First-principles data

- Ru(0001), with a full layer of H in fcc hollows, O atom (in CHOS; bonded to C) of reacted COS (turned into CHOS (with H from the slab, on Ru)), coverage 0.99 per nm²: RPBE ΔSCF on r2SCAN+rVV10 geometries (remark: its lab check passed, but had no case like this; other products may be lower; a charge-transfer final state, so the main line may lie higher) oxygen 1s electron binding energy below the Fermi level after calibration against a single experimental peak 531.26 eV
- vapor-phase oxidative addition (OA) step RhCl(PF3)2 + N2H4 → Rh(NH2)2Cl(PF3)2: r2SCAN-D4//ωB97X-D3(BJ) (remark: the same calculation in ωB97M-V missed its lab check on activation energies; spin-contaminated) enthalpy of activation at 298 K (singlet pathway, from separated reactants) 7.0 kJ mol⁻¹
- gas-phase reaction GaMe3 + NH3 → GaMe2(NH2) + CH4: r2SCAN-D4//PBE0-D3(BJ) (remark: not checked against measurements) ΔH_rxn at 298 K -67.5 kJ mol⁻¹
- hydroxylated wurtzite ZnO(0001), with 5.6 bridging OH per nm², O atom (bonded to H and C, and to Zn of the surface; donating an H bond to O) of intact adsorbed MeOH, coverage 0.92 per nm²: r2SCAN on r2SCAN+rVV10 geometries (remark: the slab has an unscreened polarization field; a bond of the surface opens) ground-state Bader charge of O -1.24 e, q_Bader(O) with the core hole (hole charge included) -0.73 e, adsorbate Bader electron gain in the core-hole state (overstates charge transfer) 0.22
- Zr3Al2 (space group P42/mnm): r2SCAN+rVV10//rev-vdW-DF2 enthalpy of formation at 298 K (harmonic approximation) -0.450 eV atom⁻¹
- Al2O3/In0.5Ga0.5As(001) stack (cation-terminated substrate), As atom (bonded to 2 Ga at 2.42 to 2.49 Å and 2 In at 2.64 to 2.66 Å; 4.0 Å from the defect's centre; 7.8 Å into the In0.5Ga0.5As from the interface) at an As vacancy (charge +1; 7.9 Å into the In0.5Ga0.5As from the interface) in a stack: HSE06 (remark: one small model of the interface; the alloy is an ordered stand-in) IAO partial charge on As in the ground state -0.16 e
- the gas-phase reaction TiEt4 + HF → TiEt3F + C2H6: transition-state theory on CCSD(T)//ωB97M-V (remark: not checked against measurements; the reactants first form a complex; the barrier from the reactants' complex may be much higher) log10 of the pseudo-first-order rate constant in s⁻¹ at 100 Pa of co-reactant and 200 °C 2.7, log10 of the pseudo-first-order rate constant in s⁻¹ at 100 Pa of co-reactant and 300 °C 2.6, log10 of the pseudo-first-order rate constant in s⁻¹ at 100 Pa of co-reactant and 400 °C 2.5
- NiAl(110) with 1.1 Cl per square nanometre adsorbed on its terrace, etch step *Al + *Cl → AlCl(g) (the Al is an adatom, and takes Cl from the terrace), 0.92 nm² supercell: rev-vdW-DF2//r2SCAN+rVV10 (remark: not checked against measurements; a higher saddle may lie on the way) activation energy barrier 0.02 eV, reverse barrier from the adsorbed products 1.16 eV, overall activation barrier including product desorption (maximum energy increase from any state to a subsequent one) 2.31 eV
- a-Sc2O3, one H2O molecule, solute at rest in its lowest-energy site in one amorphous cell, centred 2.03 Å from the nearest atom of the solute-free host, minimum solute–host separation r(H–O) = 1.34 Å: r2SCAN+rVV10 (remark: a learned potential made the glass; bonds of the glass change; for the intact gas, which may also react with the glass) 7th highest harmonic eigenfrequency of the guest with the glass immobilised 580 cm^-1, 8th highest harmonic eigenfrequency of the guest with the glass immobilised 360 cm^-1, 9th highest harmonic eigenfrequency of the guest with the glass immobilised 330 cm^-1
- substitutional Hf on one Si site 4.4 Å below the Si-terminated (112) surface of tetragonal WSi2: BEEF-vdW on rescaled rev-vdW-DF2 geometries (remark: the same calculation in rev-vdW-DF2 missed its lab check on pure metals) ΔE_sub (Hf from Hf(s), Si to Si(s)) 1.31 eV
- ruthenium monoaluminide (space group #221), S bound to the Ru vacancy, S with 7 Ru and 4 Al neighbors, one Al leaving its site to form the antisite Al_Ru: r²SCAN QTAIM atomic charge q(S) -0.62 e, QTAIM atomic basin volume of S 12.9 Å³
- aqueous [CoF2(H2O)4]⁺ ion, octahedral, spin multiplicity 1: ωB97M-V/SMD//B3LYP-D4 with no outer waters Co IAO atomic charge 1.57 e, mean IAO charge of the coordinated fluorine atoms -0.71 e, average net charge per water ligand from IAO population analysis 0.21 e, partial charge on the most positive H atom from intrinsic atomic orbital analysis 0.451 e
- gas-phase reaction AlH2(NEtMe) → AlH3 + MeN=CHMe: CCSD(T)//PBE0-D3(BJ) (remark: not checked against measurements) ΔH_rxn at 298 K 169.9 kJ mol⁻¹
- dissociative electron attachment to gas-phase Ge(O)H2 yielding O⁻ and GeH2: PBE0-D3(BJ)//ωB97X-D3(BJ) (remark: not checked against measurements) Eth (thermochemical, 0 K) 3.07 eV
- amorphous 1:2:1 indium-gallium-zinc oxide, O atom (bonded to 1 In, 1 Ga and 1 Zn; 3.00 Å from the defect) at an O vacancy (charge +2; the missing O was bonded to 3 Ga; nearest metals Ga at 2.0 Å, Ga at 2.1 Å, Ga at 2.2 Å, Zn at 2.7 Å and Zn at 3.1 Å): HSE06 on r2SCAN geometries (remark: such values missed their lab check; a learned potential made the glass) ¹⁷O NMR quadrupolar coupling parameter C_Q 6.00 MHz
- c-elemental silicon, Cd(i), total spin moment of 0 μB in the +2 charge state and 1 μB in the +1 charge state: DD-r2SCAN (remark: one charge is never the lowest (negative U)) transition level ε(2+/+) measured from the VBM 0.54 eV, transition level ε(2+/+) measured down from the CBM 0.61 eV
- molybdenum (space group #229), Ge solute substituting for Mo at the 71° mixed dislocation with Burgers vector 1/2⟨111⟩, 1/2⟨111⟩(110) slip system, dislocation line along ⟨111⟩, one defect every 8.1 Å along the dislocation: PBEsol bulk value of the shortest Ge bond length 2.73 Å, net charge on the germanium atom from Löwdin population analysis, in the bulk -0.48 e
- CH3NH2/Rh(111): optB88-vdW//rev-vdW-DF2 (remark: the same calculation in rev-vdW-DF2 missed its lab check on binding energies) free energy of adsorption with harmonic vibrational contributions at 200 °C and 10 Pa -0.11 eV, free energy of adsorption with harmonic vibrational contributions at 300 °C and 10 Pa 0.14 eV, free energy of adsorption with harmonic vibrational contributions at 400 °C and 10 Pa 0.38 eV
- V_O near an interface of HfO2/SiO2/Si(001), 0.1 Å into the amorphous HfO2 from interface 2, the first interface of SiO2 with HfO2, at a site bonded to 2 Hf + 1 Si: r²SCAN (remark: one site in one model; a nearby site is lower; a lower state of another sort isn't counted; the defect moves or rebonds away from this site; includes a wider rearrangement of the stack; not converged with the cell's size; a lower structure may be missing; the same calculation in HSE06 missed its lab check) effective U for charge state +1 -2.33 eV
- one Zn atom on suspended single-layer 1H-MoS2 with two adjacent S2 double vacancies, each an empty column: r2SCAN+rVV10 (remark: this method missed its lab check) binding energy at the most stable site, relative to the free atom (positive = bound) 1.40 eV, energy at the penetration transition state, referenced to the free atom 0.41 eV, energy at the most stable site relative to bulk Zn 0.29 eV, ΔETS for passing through the sheet (ref. bulk Zn) 2.09 eV, ΔE at the most stable site, relative to an adatom on the defect-free sheet -1.20 eV, energy change from an adatom on the pristine sheet to the transition state for crossing the sheet 0.60 eV
- elemental tantalum (space group #229), compressive loading in the [111] direction, uniaxial stress state: r²SCAN (remark: past the first instability in r2SCAN) strain perpendicular to both the compression axis and [1-10] at 22% axial shortening 8.2 %, strain perpendicular to both the compression axis and [1-10] at 24% axial shortening 8.9 %, strain perpendicular to both the compression axis and [1-10] at 26% axial shortening 9.5 %, strain perpendicular to both the compression axis and [1-10] at 28% axial shortening 10.2 %, strain perpendicular to both the compression axis and [1-10] at 30% axial shortening 10.9 %
- Cu(hfac)2 adsorbed on Al-terminated θ-CuAl2(001) precovered with 15.9 Al per nm², 1.83 nm² cell, hfac: hexafluoroacetylacetonate: RPBE//rev-vdW-DF2 (remark: the same calculation in rev-vdW-DF2 missed its lab check on clean surfaces; it may split as it lands) E_ads (negative if bound) -2.34 eV
- α-aluminium oxide, Gd(Al), neutral, defect concentration 1 × 10²⁰ cm⁻³: PBEsol (partly with r2SCAN force constants) + T-matrix and Boltzmann transport (remark: the same calculation in r2SCAN missed its lab check; may not be converged in the phonon mesh) lattice thermal conductivity perpendicular to the c axis at room temperature 23.6 W/mK, κph(300 K) along c 23.8 W/mK
- amorphous InGaZnO4, O atom (neighbours Ga at 1.91 Å (which has 4 O), In at 2.21 Å (4 O), In at 2.33 Å (6 O), In at 2.42 Å (6 O); 1.95 Å from the defect) at an O vacancy (charge +2; the missing O was bonded to 3 In and 1 Zn; nearest metals In at 2.2 Å, Zn at 2.3 Å, In at 2.4 Å, In at 2.6 Å and Ga at 3.1 Å): HSE06 on r2SCAN geometries (remark: such values missed their lab check; a learned potential made the glass; the sign means little, as η is near 1) ¹⁷O NMR quadrupolar coupling parameter C_Q -1.64 MHz, EFG asymmetry parameter η 0.80
- sphalerite-structure ZnO:Sr (8.33 at.% of cations), zero external stress, random alloy modelled by one Zn44Sr4O48 SQS: r2SCAN+rVV10 average Bader charge per Zn atom 1.27 e, average Bader charge per Sr atom 1.54 e, average Bader charge per O atom -1.29 e
- gas-phase dissociative electron attachment e⁻ + tmeda → (CH3)2NCHCH2N(CH3)2⁻ + H, parent molecule: tetramethylethylenediamine: PBE0-D3(BJ)//ωB97X-D3(BJ) (remark: not checked against measurements) Eth (thermochemical, 0 K) 3.80 eV
- MoSi2-type Hf2Cu, at the r2SCAN equilibrium geometry: HSE06 + Boltzmann transport with a constant mean free path (remark: the same calculation in r2SCAN missed its lab check; a component's sign depends on the scattering that is assumed) ordinary Hall coefficient R0 at 295 K in a weak field parallel to a (negative for electron-like carriers) 3.20 ×10⁻¹⁰ m³/C, low-field ordinary RH (295 K, H ∥ c) 0.929 ×10⁻¹⁰ m³/C, ordinary Hall effect (OHE) coefficient averaged over orientations at 295 K (weak field, negative for electrons) 2.44 ×10⁻¹⁰ m³/C
- Al/Co-terminated CoAl(110) with adsorbed AlF: r2SCAN+rVV10//rev-vdW-DF2 (remark: the same calculation in rev-vdW-DF2 missed its lab check on binding energies; the slab's lower magnetic state isn't used) free energy of adsorption with harmonic vibrational contributions at 200 °C and 10 Pa -2.21 eV, free energy of adsorption with harmonic vibrational contributions at 300 °C and 10 Pa -1.98 eV, free energy of adsorption with harmonic vibrational contributions at 400 °C and 10 Pa -1.75 eV
- gaseous Y(OMe)3: PBE0-D3(BJ) dipole moment μ 0.01 D, highest occupied molecular orbital eigenvalue, ε_HOMO -7.12 eV, computed HOMO-LUMO energy gap 5.73 eV, zero-point vibrational energy 321.5 kJ mol⁻¹, S°_298 493 J/(mol K), calculated harmonic wavenumber of the strongest IR absorption band 1194 cm^-1
- Si-terminated MoSi2(10-11) slab (hexagonal bulk structure) with CH2CH adsorbed: rev-vdW-DF2 smallest bond length between C of the adsorbate and Si of the surface 1.87 Å, smallest bond length between C of the adsorbate and Mo of the surface 2.34 Å, longest C-H bond length in the adsorbate 1.10 Å, d(C–C) in the adsorbate 1.40 Å
- amorphous Si3N4, one Ar atom, at one cell's bottleneck, in a ring of 7 Si and 7 N atoms, centred 1.15 Å from the nearest atom of the undisturbed glass, closest contact Ar to N 2.51 Å: r2SCAN+rVV10 (remark: a learned potential made the glass; bonds of the glass change; a lower path may be missing) hop length d over the migration barrier 4.4 Å, largest shift in position of a glass atom from before to after the hop 0.5 Å, ETS − E(shallower site) for that single hop at coarser settings 0.44 eV, diffusion barrier of that individual hop from its more stable site, with coarser settings 2.23 eV
- free pair of neutral rhenium and bismuth atoms, lowest-lying state found, measured from the free-atom dissociation limit: scalar-relativistic r2SCAN (remark: not checked against measurements) pair interaction energy at an interatomic distance of 0.45 Å 8140.4 eV, pair interaction energy at an interatomic distance of 0.5 Å 5647.9 eV, pair interaction energy at an interatomic distance of 0.6 Å 2936.1 eV, pair interaction energy at an interatomic distance of 0.7 Å 1644.8 eV, pair interaction energy at an interatomic distance of 0.8 Å 963.4 eV, pair interaction energy at an interatomic distance of 0.9 Å 585.5 eV